| crystal | system | method | remark | core-level F 1s binding energy (from the vacuum level of the adsorbate-free surface, calibrated to one measured line) [eV] |
|---|---|---|---|---|
| bare monoclinic HfO2(001) | F atom (bonded to C; F-C 1.36 Å; one of 3 alike) of intact adsorbed hexafluoroacetylacetone (enol), coverage 0.95 per nm² | r²SCAN ΔSCF on r²SCAN+rVV10 geometries | its lab check passed, but had no case like this; the surface is metastable, as it has a lower form; at best metastable, as a reacted form is lower; a bond of the surface opens | 693.36 |